Compound	Case	Functional	Remark	Result
gas-phase dissociative ionization e⁻ + ZnPh → Zn + Ph⁺ + 2 e⁻	-	CCSD(T)//ωB97X-D3(BJ)	not checked against measurements	0 K thermochemical threshold energy 9.43 eV
bare NiAl(110)	C atom (bonded to 3 H and C) of intact adsorbed EtOH, coverage 1.08 per nm²	r²SCAN ΔSCF on r²SCAN+rVV10 geometries	not checked against measurements	initial-state part of the C 1s shift (relative to C bonded to 3 H and C in gaseous EtOH, after adding the adsorbate-free surface's work function) 1.53 eV
a-SiO2 after densification	one H2 molecule, energetically preferred site in one glass model, centered 2.7 Å from the nearest atom of the unperturbed network, closest approach H–O at 2.47 Å	PBE0-D3(BJ) on r²SCAN+rVV10 geometries	not checked against measurements; the glass is a bond-switching model	energy of solution from the gas phase (negative if energetically favourable) -0.10 eV
wurtzite GaN alloyed with In at 8.33% of the cation sites	(0001) growth plane, 0% biaxial strain, disorder represented by a single quasi-random Ga44In4N48 supercell	r²SCAN+rVV10	-	average Bader charge of Ga 1.66 e; average Bader charge of In 1.58 e; average Bader charge of N -1.66 e
monoclinic Ga2O3	complex formed by a N dopant on an O site and a N dopant on an O site, charge +1, spin 1/2, on the O site with 3 Ga at a mean 1.87 Å and the O site with 3 Ga at a mean 1.87 Å, about C2h symmetry, nucleus: Ga with 6 O at 1.93 to 2.08 Å, 3.74 Å from the atom with the most spin, mean of 4 alike	PBEsol on HSE06 geometries	this charge is never the stable one	CQ(⁶⁹Ga) 11.7 MHz; atomic spin population (Voronoi partitioning) 0.000 electrons
gas-phase reaction InH3(PH3) → InH3 + PH3	-	CCSD(T)//PBE0-D3(BJ)	-	reaction enthalpy for bond cleavage at 298 K 39.0 kJ mol⁻¹
a-InGaZnO4 at a low density of 4.75 g/cm³	Zn atom (bonded to 4 O; 3.15 Å from the defect) at interstitial H (charge -1; as H on metal; nearest metals In at 1.8 Å, Ga at 2.8 Å, In at 3.1 Å, In at 3.1 Å and Zn at 3.2 Å)	r²SCAN	not checked against measurements; a learned potential made the glass; usually not the lowest form at this charge; without the cell's charged background, about 0.2 eV higher per unit of positive charge; with the core hole its sign may differ	initial-state Zn 1s core-level shift (CLS) from the mean Zn binding energy in the defect-free film -0.31 eV; initial-state Zn 1s core-level binding energy shift relative to the same atom in the defect-free structure -0.11 eV
dissociation of adsorbed MoO2Cl2 into adsorbed MoOCl2 and O on Mo(111)	-	rev-vdW-DF2	this method puts whole depositions too far uphill	reaction energy relative to isolated adsorbed species, without coadsorbate interactions -0.16 eV